Simulation summary

Within GGA-PBEsol, KZn2As2 (space group I4/mmm) is found to have an intrinsic resistivity at 300 K of 36.5 uOhm cm. ZrTi3As2 (space group I4mm) was studied in r2SCAN meta-GGA, where its intrinsic resistivity at 300 K equals 23.6 uOhm cm. Within GGA-PBEsol, orthorhombic NbPt$_2$ (space group Immm) is found to have an intrinsic resistivity at 300 K of 11.1 uOhm cm. Within GGA-PBEsol, Zr2CCl2 (space group P-3m1) is found to have an intrinsic resistivity at 300 K of 54.1 uOhm cm. rhombohedral CV$_2$Zn (space group R$\bar{3}$m) was studied in r2SCAN meta-GGA, where its intrinsic resistivity at 300 K equals 39.3 uOhm cm. Measurements on ZrN (Fm-3m) find a resistivity of 13.6 μΩ cm (cubic (A1)). rock-salt ZrN (space group Fm-3m) was studied in r2SCAN meta-GGA, where its intrinsic resistivity at 300 K equals 14.4 uOhm cm. petříčekite (CuSe$_2$) was studied in GGA-PBEsol, where its intrinsic resistivity at 300 K equals 26.0 uOhm cm. orthorhombic BiGeLa (space group Cmcm) was studied in GGA-PBEsol, where its intrinsic resistivity at 300 K equals 16.1 uOhm cm. Within r2SCAN meta-GGA, ThIrSi2 (space group Cmcm) is found to have an intrinsic resistivity at 300 K of 23.4 uOhm cm. tetragonal MoNNb (space group P4/nmm) was studied in GGA-PBEsol, where its intrinsic resistivity at 300 K equals 12.5 uOhm cm. cubic CaCu$_4$In (space group F$\bar{4}$3m) was studied in r2SCAN meta-GGA, where its intrinsic resistivity at 300 K equals 14.5 uOhm cm. Within GGA-PBEsol, cubic HfMoTc$_2$ (space group Fm$\bar{3}$m) is found to have an intrinsic resistivity at 300 K of 13.2 uOhm cm.